Calculated properties

[transition-state theory on RPBE with r²SCAN+rVV10's prefactor] individual Co adatom at the Ir(111) B-step with triangular microfacets (remark: the same calculation in r2SCAN+rVV10 missed its lab check on barriers): interlayer mass-transport rate per path, hopping mechanism, downward, at 25 °C = 2.5e+07 s⁻¹, interlayer mass-transport rate per path, hopping mechanism, downward, at 100 °C = 2.5e+08 s⁻¹, interlayer mass-transport rate per path, hopping mechanism, downward, at 250 °C = 3.4e+09 s⁻¹, interlayer mass-transport rate per path, hopping mechanism, downward, at 400 °C = 1.5e+10 s⁻¹
[transition-state theory on r²SCAN+rVV10 with PBEsol's prefactor] single Mo adatom at a type-A step edge (square microfacet) of Pd(111) (remark: this method missed its lab check on barriers; the adatom is metastable, as it's lower once it enters or rearranges the surface; functionals disagree on its spin; the slab's magnetism may be an artefact): interlayer mass-transport rate per path, hopping mechanism, downward, at 25 °C = 0.20 s⁻¹, interlayer mass-transport rate per path, hopping mechanism, downward, at 100 °C = 96 s⁻¹, interlayer mass-transport rate per path, hopping mechanism, downward, at 250 °C = 110000 s⁻¹, interlayer mass-transport rate per path, hopping mechanism, downward, at 400 °C = 5.4e+06 s⁻¹
[transition-state theory on PBEsol with r²SCAN+rVV10's prefactor] single Fe adatom at a type-A step edge (square microfacet) of Ag(111) (remark: the same calculation in r2SCAN+rVV10 missed its lab check on barriers): interlayer mass-transport rate per path, hopping mechanism, downward, at 25 °C = 63 s⁻¹, interlayer mass-transport rate per path, hopping mechanism, downward, at 100 °C = 8700 s⁻¹, interlayer mass-transport rate per path, hopping mechanism, downward, at 250 °C = 2.4e+06 s⁻¹, interlayer mass-transport rate per path, hopping mechanism, downward, at 400 °C = 5.3e+07 s⁻¹
[transition-state theory on r²SCAN+rVV10 with PBEsol's prefactor] single Al adatom at a close-packed step on vicinal Nb(110) (remark: this method missed its lab check on barriers; the program warned about an electronic state; the slab's magnetism may be an artefact): interlayer mass-transport rate per path, hopping mechanism, downward, at 25 °C = 0.00018 s⁻¹, interlayer mass-transport rate per path, hopping mechanism, downward, at 100 °C = 0.37 s⁻¹, interlayer mass-transport rate per path, hopping mechanism, downward, at 250 °C = 2200 s⁻¹, interlayer mass-transport rate per path, hopping mechanism, downward, at 400 °C = 270000 s⁻¹